With DD-RSH-CAM, we obtain for Ti substituting for Al (Ti_Al) in Al7 B1 N8 (Cm, no. 8) (ordered alloy, Wyckoff position 4b, coordinated by 4 N at an average distance of 1.90 Å) (remark: less sure for a partly filled d or f shell; a charge may not be stable; the carriers may be the host's own; this method missed its lab check) a (2-/4-) level's depth below the conduction band minimum of 0.11 eV.
Calculations on interstitial O in non-crystalline In-Zn oxide of metal ratio In:Zn = 1:3 (site whose q = 0 relaxed structure is a peroxide, cation distances 1.98 Å (Zn) and 2.00 Å (Zn) for one O, 1.99 Å (Zn) and 2.14 Å (In) for the other) with HISS (remark: a learned potential made the glass; not checked against measurements, and a related check on crystals missed; a single hole may be bound too weakly; one site in one model; includes a lasting rearrangement of the glass) yield a (0/1-) level's depth below the conduction band minimum of 0.22 eV, a (1-/2-) level's depth below the conduction band minimum of 1.59 eV, a (0/1-) level relative to the valence band maximum of 2.82 eV and a (1-/2-) level relative to the valence band maximum of 1.45 eV.
With HSE06 (relaxed in HSE06), we obtain for an O vacancy in amorphous In-Ga-Zn oxide (In:Ga:Zn = 2:1:3) (mean over sites) (remark: a learned potential made the glass; not checked against measurements; the RPA puts such levels lower in energy; leaves out sites that trap nothing, so probably too deep for the whole film; some of its traps are shallow in r2SCAN, and may ionise in a larger cell) a (2+/0) level's depth below the conduction band minimum of -0.28 eV.
With HISS, we obtain for an interstitial O2 molecule in amorphous In-Ga-Zn oxide (In:Ga:Zn = 5:1:6) (at a site beside a void where it rests at charge 0 as a triplet O2 molecule, with O bonded to no metal, and O bonded to Zn at 2.32 Å) (remark: a learned potential made the glass; not checked against measurements, and a related check on crystals missed; one site in one model; includes a lasting rearrangement of the glass) a (1-/2-) level's depth below the conduction band minimum of 0.71 eV.
With HSE06 (relaxed in HSE06), we obtain for O interstitial in 2:1:2 (In:Ga:Zn) amorphous In-Ga-Zn oxide (at a site where it rests at charge 0 as a peroxide ion, with O bonded to Zn at 2.10 Å, In at 2.20 Å, In at 2.23 Å, and O bonded to In at 2.30 Å, In at 2.41 Å, In at 2.44 Å) (remark: a learned potential made the glass; not checked against measurements, and a related check on crystals missed; the RPA puts such levels lower in energy; one site in one model) a (0/2-) level's depth below the conduction band minimum of 0.94 eV.
Calculations on interstitial H in amorphous In-Mg oxide (In:Mg = 5:1) (145-atom sample no. 2) with DD-PBE0 (remark: a learned potential made the glass; not checked against measurements) yield an energy below the CB edge at which the formation energies of the most stable +1 site and the most stable -1 site cross (hydride only for charge -1) of -0.92 eV and a CTL (+1/-1) depth from the CBM, most stable site at each charge of -0.49 eV.
With DFT (r2SCAN), we obtain for N_O in amorphous In-Ga oxide (In:Ga = 1:5) (O site, d(Ga–O) = 1.84, 1.85, 2.14 Å in the defect-free cell) (remark: a learned potential made the glass; not checked against measurements, and a related check on crystals missed; the RPA puts such levels lower in energy; one site in one model) a (1+/1-) level's depth below the conduction band minimum of 0.62 eV.
With DFT (r2SCAN), we obtain for interstitial O₂ in a-InGaZnO with In:Ga:Zn = 1:1:2 (averaged over void-adjacent sites) (remark: a learned potential made the glass; not checked against measurements, and a related check on crystals missed) a (0/1-) level's depth below the conduction band minimum of 0.40 eV.
Calculations on Si substituting for F (Si_F) in rhombohedral YOF with r2SCAN with HSE06 band edges (remark: the host's gap may be too narrow) yield a (0/1-) level's depth below the conduction band minimum of 1.74 eV and a (1-/2-) level's depth below the conduction band minimum of 1.43 eV.
With hybrid DFT (HSE06), we obtain for Zn on Ti's site in rhombohedral BaTiO3 (R3m) (remark: a charge may not be stable; the host's gap is unsure) a (2+/1+) level's depth below the conduction band minimum of 3.90 eV.
Calculations on interstitial H in amorphous In-W-Zn oxide (In:W:Zn = 3:1:2) (mean over samples) with HSE06 (relaxed in HSE06) (remark: a learned potential made the glass; not checked against measurements; the RPA puts such levels lower in energy; single trapped electrons weren't searched, and may be lower in hybrids) yield an energy below the CB edge at which the formation energies of the most stable +1 site and the most stable -1 site cross (hydride only for charge -1) of -0.32 eV and a CTL (+1/-1) depth from the CBM, most stable site at each charge of 0.15 eV.
With hybrid DFT (HSE06), we obtain for a substitutional H on an O site in amorphous indium germanium oxide (In/Ge = 5/1) (mean over 3 sites with 2 In and 1 Ge nearby) (remark: a learned potential made the glass; not checked against measurements; the RPA puts such levels lower in energy; some of its traps are shallow in r2SCAN, and may ionise in a larger cell) a (1+/1-) level's depth below the conduction band minimum of -0.74 eV and an EC − ε(+1/-1) after any downhill hop in each charge state of -1.05 eV.
With DD-PBE0, we obtain for O_i in low-density a-InGaZnO₄ (ρ = 4.75 g/cm³) (site that relaxes to a peroxide ion in charge state 0, with one O bonded to Zn at 1.96 Å and Ga at 2.13 Å and the second O to Zn at 2.02 Å and In at 2.16 Å) (remark: a learned potential made the glass; not checked against measurements, and a related check on crystals missed; a single hole may be bound too weakly; one site in one model; a lower form of another sort isn't counted) a (1-/2-) level's depth below the conduction band minimum of 2.17 eV and a (1-/2-) level relative to the valence band maximum of 2.08 eV.
With DD-PBE0, we obtain for self-trapped holes (a peroxide at charge +2) in amorphous Ga-Zn oxide (Ga:Zn = 1:2) (on atoms within a few Å of an O site at the top of the valence band, originally bonded to Zn at 1.94 Å, Zn at 1.95 Å, Zn at 1.99 Å, Zn at 2.04 Å) (remark: a learned potential made the glass; not checked against measurements, and a related check on crystals missed; one site in one model) a (2+/0) level's depth below the conduction band minimum of 2.90 eV and a (2+/0) level relative to the valence band maximum of 1.08 eV.
Calculations on interstitial O in non-crystalline Ga-Zn oxide of metal ratio Ga:Zn = 1:5 (where at net charge 0 the defect is a peroxide dumbbell, its two O ends bound to Zn at 2.02/2.03/2.10 Å and 1.96/2.16 Å respectively) with hybrid DFT (HSE06) (remark: a learned potential made the glass; not checked against measurements, and a related check on crystals missed; a single hole may be bound too weakly; one site in one model; a lower form exists; includes a lasting rearrangement of the glass) yield a (1-/2-) level's depth below the conduction band minimum of 1.47 eV and a (1-/2-) level relative to the valence band maximum of 1.00 eV.
With HSE06 (relaxed in HSE06), we obtain for interstitial H in non-crystalline Sn-Zn oxide of metal ratio Sn:Zn = 1:1 (averaged over samples) (remark: a learned potential made the glass; not checked against measurements; the RPA puts such levels lower in energy; some of its traps are shallow in r2SCAN, and may ionise in a larger cell) a CTL (+1/-1) depth from the CBM, most stable site at each charge of -0.54 eV.
With hybrid DFT (HSE06), we obtain for O-vacancy defect in an a-Ga-Zn-O film composition of Ga:Zn = 1:1 (atomic) (average over sites) (remark: a learned potential made the glass; not checked against measurements; the RPA puts such levels lower in energy) a (2+/0) level's depth below the conduction band minimum of 0.36 eV and an EC − ε(+2/0) after any downhill hop in each charge state of 0.18 eV.
Calculations on interstitial O in non-crystalline Ga-Zn oxide of metal ratio Ga:Zn = 2:1 (at a site where it rests at charge 0 as a peroxide ion, with O bonded to Ga at 1.95 Å, Zn at 2.03 Å, Ga at 2.03 Å, and O bonded to Ga at 1.99 Å, Zn at 2.22 Å) with hybrid DFT (HSE06) (remark: a learned potential made the glass; not checked against measurements, and a related check on crystals missed; a single hole may be bound too weakly; one site in one model; includes a lasting rearrangement of the glass; a lower form of another sort isn't counted) yield a (1-/2-) level's depth below the conduction band minimum of 2.41 eV and a (1-/2-) level relative to the valence band maximum of 0.74 eV.
With r2SCAN+rVV10, we obtain for CH2 on N's site in free-standing monolayer h-BN (remark: the same atoms are lower as another defect; the conduction band edge is a weakly bound state; such values missed their lab check) a (1+/0) level's depth below the conduction band minimum of 3.38 eV and a (0/1-) level's depth below the conduction band minimum of 2.93 eV.
Calculations on interstitial H in non-crystalline In-Sn oxide of metal ratio In:Sn = 9:1 (averaged over samples) with DD-PBE0 (remark: a learned potential made the glass; not checked against measurements; some of its traps are shallow in r2SCAN, and may ionise in a larger cell) yield a CTL (+1/-1) depth from the CBM, most stable site at each charge of -0.88 eV.
With DFT (r2SCAN), we obtain for interstitial O in amorphous In-Ga-Zn oxide (In:Ga:Zn = 1:2:1) (at a site where it rests at charge 0 as a peroxide ion, with O bonded to In at 2.11 Å, Zn at 2.11 Å, and O bonded to Ga at 1.85 Å, In at 2.32 Å) (remark: a learned potential made the glass; not checked against measurements, and a related check on crystals missed; a single hole may be bound too weakly; one site in one model) a (0/1-) level's depth below the conduction band minimum of 1.20 eV, a (0/1-) level relative to the valence band maximum of 0.51 eV and a (1-/2-) level relative to the valence band maximum of 0.55 eV.
With hybrid DFT (HSE06), we obtain for interstitial H in non-crystalline In-Sb oxide of metal ratio In:Sb = 5:1 (average over sites) (remark: a learned potential made the glass; not checked against measurements; the RPA puts such levels lower in energy) a (+1/-1) transition level below the conduction band minimum (only hydride configurations counted for charge -1) of -1.46 eV.
Calculations on the O-site Cl dopant in amorphous InGaZnO (In/Ga/Zn = 1/3/2) (average over sites) with HSE06 (relaxed in HSE06) (remark: a learned potential made the glass; not checked against measurements; some of its traps are shallow in r2SCAN, and may ionise in a larger cell) yield a (1+/1-) level's depth below the conduction band minimum of -0.18 eV.
Calculations on one Cl atom replacing one O atom in a-Ga₂O₃ (average over sites) with HSE06 (relaxed in HSE06) (remark: a learned potential made the glass; not checked against measurements) yield a (1+/1-) level's depth below the conduction band minimum of 0.04 eV.
With hybrid DFT (HSE06), we obtain for the O-site N dopant in amorphous InGaZnO (In/Ga/Zn = 4/1/1) (mean of 4 sites, 3 In neighbours of the replaced O) (remark: a learned potential made the glass; not checked against measurements, and a related check on crystals missed; a single hole may be bound too weakly) a (1+/0) level's depth below the conduction band minimum of 0.45 eV.
Calculations on interstitial H in non-crystalline In-Sn oxide of metal ratio In:Sn = 5:1 (simulation cell of 155 atoms, sample ID 5) with DFT (r2SCAN) (remark: a learned potential made the glass; not checked against measurements; the RPA puts such levels lower in energy) yield an energy below the CB edge at which the formation energies of the most stable +1 site and the most stable -1 site cross (hydride only for charge -1) of -1.76 eV and a CTL (+1/-1) depth from the CBM, most stable site at each charge of -1.39 eV.
With DFT (r2SCAN), we obtain for the O-site N dopant in amorphous InGaZnO (In/Ga/Zn = 3/1/2) (originally fourfold-coordinated O site, 1.93 Å to Zn, 2.17 Å to In, 2.22 Å to Zn, 2.26 Å to In) (remark: a learned potential made the glass; not checked against measurements, and a related check on crystals missed; a single hole may be bound too weakly; one site in one model; includes a lasting rearrangement of the glass) a (1+/0) level's depth below the conduction band minimum of 0.38 eV and a (1+/0) level relative to the valence band maximum of 0.54 eV.
Calculations on interstitial O₂ in a-InGaZnO with In:Ga:Zn = 5:1:3 (averaged over void-adjacent sites) with HISS (remark: a learned potential made the glass; not checked against measurements, and a related check on crystals missed) yield a (0/2-) level's depth below the conduction band minimum of 0.84 eV and a (0/1-) level's depth below the conduction band minimum of 1.10 eV.
With DD-PBE0, we obtain for O interstitial in 4:2:3 (In:Ga:Zn) amorphous In-Ga-Zn oxide (at a site where it rests at charge 0 as a peroxide ion, with O bonded to In at 2.14 Å, In at 2.25 Å, In at 2.34 Å, and O bonded to In at 2.15 Å) (remark: a learned potential made the glass; not checked against measurements, and a related check on crystals missed; a single hole may be bound too weakly; one site in one model; includes a lasting rearrangement of the glass) a (1-/2-) level's depth below the conduction band minimum of 1.40 eV and a (1-/2-) level relative to the valence band maximum of 1.66 eV.
Calculations on H interstitial in 1:1:1 (In:Sn:Zn) amorphous In-Sn-Zn oxide (averaged over samples) with HISS (remark: a learned potential made the glass; not checked against measurements; some of its traps are shallow in r2SCAN, and may ionise in a larger cell) yield a CTL (+1/-1) depth from the CBM, most stable site at each charge of -0.46 eV.
With HISS, we obtain for Cl_O in amorphous In-Zn oxide (In:Zn = 1:5) (average over sites) (remark: a learned potential made the glass; not checked against measurements; some sites trap no further electrons; some of its traps are shallow in r2SCAN, and may ionise in a larger cell) a (1+/1-) level's depth below the conduction band minimum of -0.95 eV.
Calculations on O-vacancy defect in an a-In-Sc-O film composition of In:Sc = 5:1 (atomic) (averaged over 4 sites whose O site has 3 In and 1 Sc neighbours) with hybrid DFT (HSE06) (remark: a learned potential made the glass; not checked against measurements; the RPA puts such levels lower in energy; leaves out sites that trap nothing; at some sites another trap is over 1 eV lower) yield a (2+/0) level's depth below the conduction band minimum of -0.52 eV.